{"formula": "GeSi6C", "sg": "R3m", "case": "P = 15 GPa", "xc": "r2SCAN meta-GGA", "relative volume variation [%]": -11.00}